First-principles data

fluorine solute at the Σ3[1-10](112) symmetrical tilt grain boundary in body-centered cubic tantalum, most stable site, one solute atom per 0.80 nm²
functional: r2SCAN
minimum F-Ta distance from the solute: 2.11 Å
Bader charge of solute F: -0.89 e
Voronoi atomic volume of segregated F: 11.7 Å³